Calculated properties

| Compound | Symmetry | Case | Method | Remark | Result |
|---|---|---|---|---|---|
| zincblende Si0.5Ge0.5 | - | Ni_Si center, an ordered alloy, charge +1, spin 1/2, about C3v symmetry, nucleus: Ni with 4 Ge at 2.31 to 2.35 Å, part of the defect and with the most spin | PBEsol on HSE06 geometries | transition-metal guests' couplings missed their lab check; sensitive to the k-mesh; much of the isotropic part may be the PAW potential's error; rough, as it's sensitive to the k-mesh; the orbital term is left out, and may be large | isotropic component of the nickel-61 hyperfine tensor 6.13 MHz |
| gaseous CrCp(CO)2(NO) | - | name: dicarbonyl(cyclopentadienyl)(nitrosyl)chromium | ωB97X-D3(BJ) | - | Hirshfeld charge of the chromium atom 0.31 e; Cp ligand charge (Hirshfeld) -0.01 e; Hirshfeld charge per carbonyl ligand -0.07 e; Hirshfeld charge on NO -0.17 e |
| CH3 adsorbed on CH3-covered Ir(211) (initial coverage 8.2 per nm²) | - | 1.09 nm² cell | r²SCAN+rVV10//rev-vdW-DF2 | the same calculation in rev-vdW-DF2 missed its lab check on clean surfaces | ΔE_ads (negative for stable adsorption) -1.38 eV; shift in adsorption energy vs. the clean surface (positive if weaker) 1.35 eV |
| one Au adatom on strained Pt(111) (εxx = εyy = +3%) | - | - | r²SCAN+rVV10 | not checked against measurements; the slab's magnetism may be an artefact | adatom migration barrier for hopping in the most favourable direction 0.270 eV |
| monoclinic ZrO2 | - | F_O-F_O complex, charge +1, spin 1/2, on the O site with 3 Zr at a mean 2.09 Å and the O site with 3 Zr at a mean 2.09 Å, about C1 symmetry, nucleus: O with 4 Zr at 2.16 to 2.26 Å, 3.91 Å from the atom with the most spin | PBEsol on HSE06 geometries | - | a_iso(¹⁷O) 0.08 MHz; ¹⁷O anisotropic hfi parameter (A∥ − a)/2 -2.83 MHz; nuclear quadrupole coupling constant of ¹⁷O -0.51 MHz; N↑ − N↓ in the atom's Voronoi cell 0.030 electrons |
| tantalum(V) dimethylamide adsorbed on the bare (111) surface of Pd | - | coverage 0.95 per nm², intact | r²SCAN+rVV10 | partly dissociated, with a bond stretched by over 18% | q_ads (Bader, net) 0.30 e; Φ(with adsorbate) − Φ(without adsorbate) -1.80 eV |
| α-quartz SiO2 | P3221 | Zr on Si's site next to a vacancy of Si, net spin 0 μB at charge 0 and 1 μB at charge -1 | DD-r²SCAN | a lower electronic state was found; such values missed their lab check | ΔE_rel at q = 0, initial geometry q = -1 3.39 eV; ΔE_rel at q = -1, initial geometry q = 0 5.82 eV |
| c-BN | - | Be_B-Mg_B complex, in its lowest form at each charge | r2SCAN | not checked against measurements | lowest principal value of the elastic dipole tensor for q = -1, EF = E_VBM (positive = expansive) 23.5 eV; intermediate principal double-force moment of the defect (elastic dipole, positive = expansive), charge -1, Fermi level at the top of the valence band 34.3 eV; highest principal component of the elastic dipole tensor, P_max (charge state -1, Fermi level at the valence band maximum, positive for expansion of the host) 34.4 eV |
| fully H-covered Si(111) surface (one terminal H per first-layer Si) | - | band of the C-C stretch of CH3 bonded to C (mixed with the N-C stretch of CH2 bonded to C and N; the lower in wavenumber of 2 such; 3 modes per cell) at the reacting site after the step Si-H* + Hf(NEtMe)4 → Si-Hf(NEtMe)3* + HNEtMe, 1.2 nm² cell | rev-vdW-DF2 | the product may have lower forms | average bond length for the stretching mode 1.532 Å |
| F-modified a-HfO2 (O → 2 F, 0.8 per nm²), initially bare | - | recoil ejection of F from the surface, kick along the outward normal to the F atom, which has 2 F-Hf bonds to the surface and lies 0.57 Å below the highest atom, 1.19 nm² cell at 0 K, one trajectory after a recoil of 9.467 eV | r²SCAN molecular dynamics | the fragment may still share charge with the slab where its flight was stopped; a learned potential made the glass | displacement of F along the outward surface normal after 50.77 fs 3.57 Å; displacement of F along the outward surface normal after 60.87 fs 4.06 Å |
| a-InZnO (In:Zn = 1:3) | - | In atom (bonded to 5 O at 2.09 to 2.15 Å), defect-free, quenched sample 7 | HSE06 on r²SCAN geometries | such values missed their lab check, which had only other elements; a learned potential made the glass | quadrupole coupling constant C_Q of ¹¹⁵In 204 MHz |
| GaN(10-10) at zero adsorbate coverage | - | etch step *GaCl + Cl2(g) → *GaCl-Cl + Cl (on 1 N), where Cl is shared with Ga (Cl2 splitting its Cl-Cl bond; once the site has reacted with 1 Cl2), 0.99 nm² cell | HSE06-D3(BJ)//r²SCAN+rVV10 | not checked against measurements | reactant adsorption energy before reaction (negative means binding) -0.69 eV |